Computed values

With hybrid DFT (HSE06), we obtain for a Co substitutional on Ga (CoGa) in gallium(III) nitride (charge +1, spin 5/2, about C3v symmetry, nucleus: Ga with 4 N at 1.93 to 1.99 Å, 3.19 Å from the atom with the most spin, mean of 3 alike) (remark: the isotropic part lacks core polarization) an isotropic ⁶⁹Ga hyperfine coupling a of -5.75 MHz and an axial ⁶⁹Ga hyperfine coupling b (A∥ = a + 2b) of 1.65 MHz.
Calculations on a Li substitutional on Ga neighboring a Sn substitutional on Ga (LiGa–SnGa) in β-gallia (charge 0, spin 1/2, on the Ga site with 6 O at a mean 2.00 Å and the Ga site with 6 O at a mean 2.00 Å, about C1 symmetry, nucleus: Ga with 4 O at 1.81 to 1.90 Å, 1.9 Å from the atom with the most spin) with DD-PBE0 on HSE06 geometries (remark: the isotropic part lacks core polarization) yield an isotropic ⁶⁹Ga hyperfine coupling a of -85.1 MHz and an axial ⁶⁹Ga hyperfine coupling b (A∥ = a + 2b) of 2.30 MHz.